Computed values

the removal of one bromine atom from an isolated GeCl2Br molecule to leave GeCl2 was studied in CCSD(T)//ωB97X-D3(BJ) (remark: not checked against measurements), where its bond dissociation energy at 0 K equals 1.32 eV.

Within PBEsol, Y2Ni2Sn [Immm, no. 71] (crystal structure from r²SCAN, cell edges a, b, c in order of increasing length) is found to have a Sharvin conductance per unit area through the (111) plane of 0.499 ×10¹⁵ S/m².

Within r²SCAN on r²SCAN+rVV10 geometries, an N atom (bonded to 2 C and Mo, and to Si of the surface) of intact adsorbed Mo(NMe2)4 on amorphous Si3N4 with 4.3 NH2 and 4.3 NH per nm² (coverage 0.86 per nm²) (remark: one small patch, and a learned potential made the glass; the surface is metastable, as it has a lower form; partly dissociated, with a bond stretched by over 18%; a bond of the surface opens) is found to have a Bader charge on N in the ground state of -1.50 e, a Q_Bader of N (final state, incl. core-hole charge) of -1.33 e and an increase in the adsorbate's Bader electron population with the core hole (an overestimate of the charge transfer) of 0.16.

Within r²SCAN with HSE06 band edges, interstitial Ni in Ta3N5 [Cmcm] (remark: a lower state may be missing; a further charge may be stable) is found to have a lowest stable defect charge state of 0.00 e.

Within HSE06, an interstitial boron atom in ordered InAs0.25P0.75 [P-43m, no. 215] (alloy with an ordered atomic arrangement) is found to have a nearest-neighbour B–P distance, charge state +3 of 1.93 Å and a nearest-neighbour B–P distance, charge state +1 of 1.73 Å.

The reaction HfI4 → HfI3* + I* at a full inhibitor layer of trimethoxy(propyl)silane (bound by Si(nPr)(OMe)3 → SiC6H15O3* + ½ H2; 1.9 per nm²), less one molecule per cell, on pristine Ru(0001) (1.57 nm² surface unit cell) was studied in optB88-vdW//r²SCAN+rVV10 (remark: not checked against measurements), where its ΔE, separated reactants → adsorbed products equals -4.25 eV.

Within r²SCAN + defect scattering theory, off-center substitutional O at the Si site in vanadium disilicide [P6222, no. 180] (remark: not checked against measurements; only the initial slope, as a whole at.% may add far less) is found to have an average residual resistivity per at.% over crystal directions, dilute limit of 67.7 μΩ cm per at.%, a residual resistivity increase per at.% of defects along [100], dilute limit of 76.7 μΩ cm per at.% and a specific residual resistivity along the c axis (dilute limit) of 49.7 μΩ cm per at.%.

Within HSE06 ΔSCF on r²SCAN+rVV10 geometries, a P atom (bonded to 3 H, and to Si of the surface) of intact adsorbed PH3 on pristine p(2×2)-reconstructed Si(100) with buckled dimers (θ = 0.85 nm⁻²) (remark: not checked against measurements) is found to have a P 2p3/2 BE shift from P with 3 bonded H neighbors in PH3 vapor of -0.02 eV.

the aqueous oxidation of the Ge-Si bond of GeH2(SiH3)-SiH3 (a cluster model of SiGe) by HOCl (3 further explicit waters, etchant at 1 mol/L, one-step oxidation) was studied in PBE0-D3(BJ)/SMD//B3LYP-D4 (remark: this method missed its lab check; ωB97M-V's barriers for Ge and SiGe are far above those from measured etch rates), where its largest free energy barrier at 25 °C measured from the reactants or any preceding minimum equals 86.5 kJ mol⁻¹ and its log10 k (Eyring, per bond, k in s⁻¹, 25 °C, 1 M etchant) equals -2.4.

A Ga atom (neighbours O at 1.83, 1.84 and 1.90 Å; H at 1.79 Å; nearest metal Ga at 2.97 Å; 1.79 Å from the defect) with the most spin in its sphere at an O vacancy holding two H (charge +1; as H2; the missing O was bonded to 4 Ga; nearest metals Ga at 1.9 Å, Ga at 2.2 Å, Ga at 2.3 Å, Ga at 2.3 Å and Ga at 3.3 Å) in non-crystalline In-Ga oxide of metal composition In:Ga = 1:2 was studied in HSE06 on r²SCAN geometries (remark: a learned potential made the glass; this form is never the stable one in HSE06), where its integrated s spin density within the atom's PAW sphere equals 0.092 electrons, its p-orbital spin population in the atom's PAW sphere equals 0.102 electrons and its d contribution to the atomic spin moment inside the PAW sphere equals 0.011 electrons.

Within PBEsol, Ta on Co's site in hcp Co [P63/mmc] (remark: the same calculation in RPBE missed its lab check) is found to have a trace of the relaxation volume tensor of 5.6 Å3, a biaxial strain coefficient of the formation energy, (001) plane, tensile strain positive of -123 meV/% and a ∂E_form/∂ε for [100] uniaxial loading with free lateral relaxation, tensile strain positive of -36 meV/%.

B-substituted polar orthorhombic HfO2 with B on 12.5% of cation sites and 3.12% of the O sites vacant to compensate it (zero stress, single Hf28B4O62 SQS, single domain, axis 1 ∥ long axis, axis 3 ∥ P (fluorite reference)) was studied in PBEsol (remark: not checked against measurements), where its stress-form piezoelectric constant (e33) equals -0.86 C m⁻², its stress-form piezoelectric constant (e31) equals -1.24 C m⁻², its stress-form piezoelectric constant (e32) equals -0.76 C m⁻², its stress-form piezoelectric constant (e15) equals -0.27 C m⁻² and its stress-form piezoelectric constant (e24) equals 0.27 C m⁻².

An O atom (bonded to 1 In and 2 Ga; 2.45 Å from the defect) at an O vacancy holding one H (charge -1; as H on metal; the missing O was bonded to 3 In and 1 Ga; nearest metals Ga at 1.5 Å, Zn at 1.9 Å, Ga at 2.2 Å, Zn at 3.2 Å and Ga at 3.3 Å) in amorphous InGaZnO4 was studied in r²SCAN (remark: not checked against measurements; a learned potential made the glass; metals trap two of the electrons, and in HSE06 such forms are almost never as stable as charge +1; without the cell's charged background, about 0.2 eV higher per unit of positive charge; with the core hole its sign may differ), where its initial-state O 1s core-level shift (CLS) from the mean O binding energy in the defect-free film equals 0.52 eV and its initial-state contribution to the O 1s binding energy shift, referenced to the same atom with no defect present equals 0.09 eV.

Within r²SCAN+rVV10//rev-vdW-DF2, SiHI2 adsorbed on Si-terminated CoSi2(111) precovered with 4.0 (Cp) per nm² (1.49 nm² surface supercell) (remark: the same calculation in rev-vdW-DF2 missed its lab check on clean surfaces; the layer rearranges into a higher form than its reference, and a lower one may exist) is found to have a formation energy relative to HI(g), SiH4(g) and H2(g) of -1.23 eV.

Within B2GP-PLYP-D3(BJ)//ωB97X-D3(BJ), the gas-phase dissociative electron attachment e⁻ + VCl3(SMe) → VCl2(SMe)⁻ + Cl (remark: not checked against measurements) is found to have a thermochemical reaction threshold ΔE(0 K) of 1.29 eV.

Within RPBE ΔSCF on r²SCAN+rVV10 geometries, a surface Ni atom (bonded to 6 Si; 2.0 Å below the surface's top heavy atom; one of 4 alike) of clean (010) face of orthorhombic NiSi (Pnma, shortest axis b) (remark: its lab check passed, but had no case like this; the thin slab distorts; the surface is metastable, as it has a lower form; its calibration, in a metal, may not carry over) is found to have a Ni 2p3/2 core-level binding energy relative to EF (calibrated against one experimental peak) of 853.51 eV.

non-polar orthorhombic (Pbcn) HfO2 with Zr on 50% of the cation sites (stress-free, one quasi-random Hf16Zr16O64 cell) was studied in LDA (remark: not checked against measurements), where its relative energy (polar Pca2_1 phase = 0) equals 144.3 meV per formula unit.

the first transition state in the aqueous cleavage of the Si-O bond of Si(OH)2-O in the ring Si(OH)2O(SiH2O)2 (a cluster model of strained SiO2) by HF with H3O⁺ (3 further explicit waters, etchant at 1 mol/L, its parts already together, associative path; at this point: Si-F forms and H transfer) was studied in ωB97M-V/SMD//B3LYP-D4, where its Wiberg index of the scissile Si–O bond to the leaving group equals 0.68, its IAO charge on the central Si atom equals 1.91 e, its q_IAO(leaving O) equals -1.01 e and its Wiberg bond order of the Si–F bond being formed equals 0.25.

Within ωB97M-V//ωB97X-D3(BJ), removal of one neutral NH2 fragment from the free IrF(NH2)⁻ ion to leave IrF⁻ (remark: not checked against measurements) is found to have a D(0 K) of 3.91 eV.

Within r²SCAN+rVV10, the etch step F2(g) → 2 F (near the surface, with no covalent bond to it), with none of the surface's bonds parted, where F isn't free, but shares its unpaired electron with O, 2.0 Å away (the first reaction of F2 near the Si-O back bond of (*O)SiF3; once the site has reacted with 2 HF) on α-cristobalite SiO2(101) with an F coverage of 4.9 nm⁻² (surface unit cell of 1.63 nm²) (remark: its electronic state is in doubt) is found to have a r‡(F-F), bond cleaved in the reaction of 1.97 Å and a minimum possible magnitude of the TS imaginary frequency of 55 cm⁻¹.

Within PBEsol on r²SCAN geometries, copper-site tantalum in copper dialuminide [I4/mcm, no. 140] (chemical potentials bounded by the elemental phases or spontaneous vacancy formation, competing compounds not considered) (remark: not checked against measurements) is found to have a solution energy of Ta under Cu-rich conditions, relative to bulk Ta of 2.01 eV and a solution energy of Ta under Al-rich conditions, relative to bulk Ta of 1.49 eV.

H2(ad) on an Ir(111) slab preloaded with 3.1 acac ligands per nm² (1.61 nm² cell, acac: acetylacetonate) was studied in rev-vdW-DF2 (remark: an adsorbed state may be short-lived; only a state on top of the layer, and a chemisorbed one may have been missed; it may split as it lands; the layer has a lower arrangement that the search missed; the search may have missed a lower arrangement of the layer), where its adsorbate net charge from Bader charge analysis equals 0.00 e, its work-function difference between the surface with and without the adsorbate equals 0.02 eV and its wavenumber of the stiffest harmonic adsorbate mode equals 4277 cm⁻¹.

Within PBEsol ΔSCF on r²SCAN geometries, a vacancy on the oxygen sublattice in zircon-type ZrSiO4 (charge 0, atom: Zr with 7 O at 2.11 to 2.28 Å, 2.3 Å from the defect) (remark: such values missed their lab check, which had only other elements) is found to have a Zr 3d BE shift vs. pristine crystal of -0.48 eV.

Hafnium-site sodium in monoclinic hafnium oxide [P21/c, no. 14] (N↑ − N↓ equivalent to 1 μB at q = -2 and 0 μB at q = -3) was studied in HISS + one-dimensional multiphonon theory with HSE06 coupling (remark: one charge is never the lowest (negative U); the host also self-traps holes; from an extrapolated curve; other routes probably dominate; such values missed their lab check badly, and real capture can be far faster), where its direct multiphonon-emission cross section for valence-band hole capture at 300 K, q = -3 equals 1.6e-15 cm².

extra O atom at an interstitial site near the amorphous HfO2/amorphous In3GaZn2O8 interface (1.8 Å into the amorphous In3GaZn2O8 from interface 1, bonded to 1 Hf + 1 O at charge +2, bonded to 1 Hf + 2 Zn at charge -2) was studied in HSE06 (remark: one site in one model; the glass itself may hold the carrier; its depth differs with its charge; this method missed its lab check; includes rebonding), where its ΔQ (0/-2) equals 14.5 amu^½ Å.

N on O's site next to Ti on Ga's site in beta-Ga2O3 [C2/m] (in its lowest form at each charge) was studied in r²SCAN (remark: the pair may not be bound; not checked against measurements), where its lowest of the three principal elastic dipole components, charge +2, Fermi level pinned to the VBM (positive = lattice dilation) equals -4.0 eV, its median eigenvalue of Pij for q = +2 and EF = Ev (positive = lattice expansion) equals 7.7 eV and its largest principal value of the elastic dipole tensor in charge state +2 with the Fermi level at the VBM (positive for lattice expansion) equals 10.5 eV.

the aqueous conversion of [Nb(SO4)(OH)3(H2O)2] (distorted octahedral, singlet, ligand bound by 1 sulfuryl O) to [NbO(SO4)(OH)(H2O)3] (octahedral, singlet, ligand bound by 1 sulfuryl O) (balanced by liquid water; ligand, in any protonation state: sulfate) was studied in PBE0-D3(BJ)/SMD//B3LYP-D4 with no outer waters (remark: not checked against measurements), where its standard Gibbs energy change (ΔG°, 25 °C) equals 7.1 kJ mol⁻¹.

Within PBE0-D3(BJ), gaseous Se(nPr)2 is found to have a Se-C bond length (central atom to ligand) of 1.950 Å, an intrinsic atomic orbital charge on the central Se of 0.11 e and a net Bader charge on the Se center of 0.14 e.

An O atom (bonded to 3 Ga; 2.83 Å from the defect) at an O vacancy holding two H (charge +2; as one H on metal and a hydroxyl; the missing O was bonded to 3 Ga; nearest metals Ga at 2.0 Å, Ga at 2.2 Å, Ga at 2.6 Å, Ga at 3.2 Å and Ga at 3.4 Å) in non-crystalline In-Ga oxide of metal composition In:Ga = 1:5 was studied in HSE06 on r²SCAN geometries (remark: such values missed their lab check; a learned potential made the glass), where its ¹⁷O quadrupole coupling constant (C_Q) equals 5.67 MHz.

Within RPBE//r²SCAN+rVV10, the reaction Y* + 3 F* + 3 Sn(acac)2(g) → Y vacancy + Y(acac)3(g) + 3 SnF(acac)(g) at a top Y atom (originally bonded to 8 F) on YF3(010) surface (surface unit cell of 1.66 nm²) (remark: r2SCAN+rVV10 missed its lab check on which materials etch) is found to have a net reaction energy per atom removed of 1.19 eV.

Within r²SCAN on HSE06 geometries, the carbon-hydrogen pair (C_Si–H_i) in 4H-silicon carbide (4H polytype, charge 0, spin 1/2, on the hexagonal site of Si, about Cs symmetry, nucleus: C with 3 C at 1.57 Å and 1 H at 1.65 Å, part of the defect and with the most spin) (remark: in a test radical the isotropic part was over 25% off the all-electron value) is found to have a ¹³C isotropic hyperfine parameter a_iso of 153 MHz and a b(¹³C) (where A∥ = a + 2b) of 64.7 MHz.

a-In-Ga-Zn-O (In:Ga:Zn = 5:1:6) containing an F_i defect (fluoride bridging three Zn atoms when the charge is -1, Zn–F bonds 1.95 Å, 2.05 Å and 2.12 Å long, EF at the conduction band bottom, F chemical potential taken from ½F2) was studied in HSE06 (relaxed in HSE06) (remark: a learned potential made the glass; not checked against measurements; one site in one model), where its E_form, charge state -1 equals -3.18 eV.